Calculated properties

amorphous In-Ga-Zn oxide (In:Ga:Zn = 10:1:1), O atom (bonded to 3 In and 1 Zn; 2.57 Å from the defect) at interstitial H (charge -1; as H on metal; nearest metals In at 1.9 Å, In at 2.0 Å, Zn at 2.5 Å, In at 3.0 Å and In at 3.6 Å) | HSE06 on r2SCAN geometries (remark: such values missed their lab check; a learned potential made the glass; usually not the lowest form at this charge) | quadrupole coupling C_Q of ¹⁷O: -3.54 MHz
hydroxylated hexagonal La2O3(0001), with 10.0 OH per nm², reaction O-H* + Ta(NMe2)5 → O-Ta(NMe2)4* + HNMe2 (first ligand exchange), 1.20 nm² cell | rev-vdW-DF2//r2SCAN+rVV10 (remark: not checked against measurements) | adsorption energy before reaction (negative if bound): -0.90 eV | reaction energy (from the separated reactants to the separated products): -1.41 eV | reaction energy (from the separated reactants to the separated products, at the best site found): -1.46 eV | reaction energy (from the separated reactants to the adsorbed products, before desorption): -1.61 eV | desorption energy of the gaseous product: 0.20 eV
Ru (elemental ruthenium) in P6<sub>3</sub>/mmc, No. 194, Be in solid solution | PBEsol on r2SCAN geometries (remark: the same calculation in r2SCAN missed its lab check on differences between solutes) | equilibrium activation energy of diffusion by vacancies, from its most stable site: 4.55 eV
amorphous-phase InGaZnO<sub>4</sub>, O atom (bonded to 1 In, 1 Ga and 1 Zn; 3.49 Å from the defect) at an O vacancy holding one H (charge -1; as H on metal; the missing O was bonded to 1 In, 2 Ga and 1 Zn; nearest metals Ga at 1.5 Å, Zn at 1.7 Å, In at 2.4 Å, Ga at 2.5 Å and Ga at 2.9 Å) | LAK on r2SCAN geometries (remark: such values missed their lab check; a learned potential made the glass; it may ionize in a larger cell; metals trap two of the electrons, and in HSE06 such forms are almost never as stable as charge +1) | quadrupole coupling C_Q of ¹⁷O: 5.07 MHz
reaction AlH2(Cp)* → AlH2* + (Cp)* on Al-terminated NiAl(100) | harmonic transition-state theory on r2SCAN+rVV10//rev-vdW-DF2 (remark: the same calculation in rev-vdW-DF2 missed its lab check on barriers; the barrier may be far too high, as the top wasn't joined to the reactant; no saddle, as the path falls straight to the products) | log10 of the backward rate constant in s⁻¹ (300 °C, per site at unit coverages): 4.7 | log10 of the reaction probability per collision from the gas (300 °C): 0.0
diffusion of the Ti self-interstitial along the (101) twin boundary in C54 TiSi2, with a the shortest axis and c the longest | RPBE (remark: not checked against measurements) | segregation energy from the same defect in bulk TiSi2 (negative if bound): 0.20 eV
NiSi (nickel monosilicide) in Pnma, No. 62, O interstitial defect (O<sub>i</sub>), additional low-energy O_i geometry, neighbours Si ×2 and Ni ×1, nearest pristine-lattice Si site at 1.32 Å | r2SCAN+rVV10 on rescaled r2SCAN geometries (remark: not checked against measurements) | relative energy (above r2SCAN's most stable site, which has O next to 1 Si and 3 Ni; without zero-point energy): 0.16 eV
MgO (magnesium monoxide), substitutional Ni on the Mg site (Ni<sub>Mg</sub>), charge-state-specific ground-state geometry | HSE06 (remark: not checked against measurements) | relaxation volume (charge -1, Fermi level at the valence band top): 4.2 Å³ | relaxation volume (charge -1, Fermi level at the conduction band bottom): -6.2 Å³
the aqueous reaction HF + Hf(OH)3(OHfF2(OH)) → HfF3(OH) + Hf(OH)4, undissociated molecules at 1 mol/L in pure water, no explicit solvent | DLPNO-CCSD(T)/CBS//B3LYP-D4 plus ωB97M-V/SMD solvation (remark: checked against only a few measurements; the continuum hydrates HF too weakly) | Gibbs energy of reaction at 25 °C: -34.7 kJ/mol
SiO<sub>2</sub>(101) (α-cristobalite, 4.9 single silanols/nm²), band of the bend of SiH bonded to two N and O (mixed with the torsion of OH bonded to Si; the lower in wavenumber of 2 such; one mode per cell) at the reacting site after the step Hf-O-H* + SiH(NMe2)3 → Hf-O-SiH(NMe2)2* + HNMe2 (earlier: HfCl4 binds at O-H and loses Cl as HCl, then H2O replaces the grafted group's Cl with OH, releasing HCl (three times)), A<sub>cell</sub> = 1.6 nm² | r2SCAN+rVV10 (remark: such values missed their lab check in r2SCAN+rVV10; the product may have lower forms) | harmonic wavenumber: 799 cm-1
CHC(C)CH(O)CC* → CHC(C)CHO* + C2* on Ir(100) | harmonic transition-state theory on r2SCAN+rVV10//rev-vdW-DF2 (remark: the same calculation in rev-vdW-DF2 missed its lab check on barriers) | log10 of the forward rate constant in s⁻¹ (200 °C): 8.8 | log10 of the forward rate constant in s⁻¹ (300 °C): 9.6 | log10 of the forward rate constant in s⁻¹ (400 °C): 10.2 | log10 of the backward rate constant in s⁻¹ (300 °C, per site at unit coverages): 6.5
(001)-oriented polar orthorhombic Hf<sub>0.5</sub>Zr<sub>0.5</sub>O<sub>2</sub> (space group Pca2_1) between short-circuited (110)-oriented tungsten electrodes, 8 cation planes thick, ordered alloy, bcc W strained to the oxide's in-plane lattice, abrupt single-domain model, P relative to fluorite (cubic), top W electrode with its interface plane replaced by Ru | PBEsol on r2SCAN+rVV10 geometries (remark: not checked against measurements; an electrode reconstructed; such voltages were far off in lab checks, mostly with the wrong sign) | built-in voltage (top electron barrier minus bottom, at zero displacement field): 0.35 V